DFT results

Compound	Space group	System	Functional	Result
PbGe2SiO8	C2	-0.5% uniaxial strain along [100]	PBE	mean electron effective mass 0.68 electron masses
yttrium scandium gallium nitride (YScGaN3)	P3m1, no. 156	-	LDA	calculated band gap 0.59 eV